Task: estimate the transition-state theory on rev-vdW-DF2//r2SCAN+rVV10 result for the reaction [C2H3O2]* + HfCl4 → Cl* + [C2H3O2]HfCl3* at a full inhibitor layer of acetic acid (bound by AcOH + OH* → C2H3O2* + H2O; 6.7 per nm²), less one molecule per cell, on amorphous HfO2 with 6.7×10¹⁴ OH/cm² (10 Pa gas pressure, 1.19 nm² cell) (remark: not checked against measurements; an unconfirmed saddle; in the adsorbed product the ligand only bridges to the surface; one patch of a glass that a learned potential made; with estimated vibrations).
Answer: log10 of the reverse rate constant in s⁻¹ at 250 °C 2.4

Task: estimate the transition-state theory on optB88-vdW//r2SCAN+rVV10 result for the reaction Ru(chd)(CO)3 → RuC8H7O2* + H* + CO* (in which further bonds part too; Ru(chd)(CO)3 = tricarbonyl(1,3-cyclohexadiene)ruthenium) on bare Cu(111) (0.88 nm² cell, gas at 10 Pa) (remark: r2SCAN+rVV10 missed its lab check on sticking probabilities; a lower, reacted state exists; other bonds change too; with estimated vibrations).
Answer: log10 of the reverse rate constant in s⁻¹ at 250 °C -0.2

Q: What does transition-state theory on r2SCAN+rVV10 give for the reaction [C4H10O3Si]H* + MoCl5 → [C4H10O3Si]MoCl4* + HCl at a full inhibitor layer of butyltrihydroxysilane (bound by Si(nBu)(OH)3 → SiC4H11O3* + ½ H2; 5.6 per nm²), less one molecule per cell, on bare TiN(100) (1.78 nm² cell, gas at 10 Pa) (remark: not checked against measurements; with estimated vibrations)?
A: The log10 of the reverse rate constant in s⁻¹ at 400 °C is 10.4 and the base-10 logarithm of the reactive sticking coefficient, 400 °C is -3.6.

Task: estimate the transition-state theory on r2SCAN+rVV10 result for the reaction Hf(MeCp)2Me(OMe) → C14H19HfO* + H* (by C-H scission; Hf(MeCp)2Me(OMe) = methoxo(methyl)bis(methylcyclopentadienyl)hafnium) at a full inhibitor layer of 3-hexyne (bound by hexyne → C6H9* + ½ H2; 3.2 per nm²) on bare Ru(0001) (1.57 nm² cell, gas at 10 Pa) (remark: not checked against measurements; a product has no bond to the surface, and might desorb; with estimated vibrations).
Answer: log10 of the reverse rate constant in s⁻¹ at 250 °C 4.7

Q: What does transition-state theory on r2SCAN+rVV10 give for the reaction B2H6 → B2H6* (in which its B-H bond parts) on amorphous Al2O3 with 7.2 OH per nm² (1.11 nm² cell, gas at 10 Pa) (remark: this method missed its lab check on sticking probabilities; one patch of a glass that a learned potential made; other bonds change too; the slab has a lower form; with estimated vibrations)?
A: The log10 of the reverse rate constant in s⁻¹ at 250 °C is 4.5.

Task: estimate the transition-state theory on r2SCAN+rVV10 result for the reaction Hf(NMe2)4 → C8H23HfN4* + H* (by C-H scission; Hf(NMe2)4 = tetrakis(dimethylamido)hafnium) at a full inhibitor layer of pyridine (bound by pyridine → C5H4N* + ½ H2; 4.6 per nm²) on pristine Mo(110) (10 Pa gas pressure, 1.54 nm² cell) (remark: not checked against measurements; a product has no bond to the surface, and might desorb; with estimated vibrations).
Answer: log10 of the reverse rate constant in s⁻¹ at 250 °C 0.2

Q: What does transition-state theory on optB88-vdW//r2SCAN+rVV10 give for the reaction Hf(NMe2)4 → C8H23HfN4* + H* (by C-H scission; Hf(NMe2)4 = tetrakis(dimethylamido)hafnium) at a full inhibitor layer of butanoic acid (bound by nPrCOOH → C4H7O* + O* + ½ H2; 4.0 per nm²) on pristine W(110) (10 Pa gas pressure, 1.48 nm² cell) (remark: not checked against measurements; a product has no bond to the surface, and might desorb; an unconfirmed saddle; with estimated vibrations)?
A: The log10 of the reverse rate constant in s⁻¹ at 250 °C is 10.9.

Task: estimate the transition-state theory on optB88-vdW//r2SCAN+rVV10 result for the reaction N-H* + BCl3 → N-BCl2* + HCl on a-Si3N4 slab terminated by NH2 (4.3 nm⁻²) and NH (4.3 nm⁻²) (10 Pa gas pressure, 1.16 nm² cell) (remark: r2SCAN+rVV10 missed its lab check on sticking probabilities; its edge-sharing tetrahedra may be unusually reactive; one patch of a glass that a learned potential made; the adsorbed by-product has given its proton to another atom; the slab has a lower form).
Answer: log10 of the reverse rate constant in s⁻¹ at 250 °C 10.3

Task: estimate the transition-state theory on rev-vdW-DF2//r2SCAN+rVV10 result for the reaction Ru(dmbd)(CO)3 → Ru(dmbd)(CO)2* + CO (Ru(dmbd)(CO)3 = tricarbonyl(2,3-dimethylbutadiene)ruthenium) at a full inhibitor layer of (dimethylamino)trimethylsilane (bound by SiMe3(NMe2) + H* → SiC3H9* + C2H7N; 0.7 per nm²) on methylated amorphous SiO2 (a model of SiOCH), with 2.8 Si-CH3 and 1.4 OH per nm² (1.45 nm² cell, gas at 10 Pa) (remark: not checked against measurements; a product has no bond to the surface, and might desorb; from a constrained structure, not a true saddle; one patch of a glass that a learned potential made; the slab may have a lower form; with estimated vibrations).
Answer: log10 of the reverse rate constant in s⁻¹ at 250 °C 9.5